Simulation summary

crystal  symmetry  functional  result
Hf2TiRu3Fe3Si3  Imm2  SevenNet-0 (machine-learned potential)  volume 13.5 Å³ per atom
CdNaKS2  No. 13  DFT (LDA)  computed smallest direct gap 1.615 eV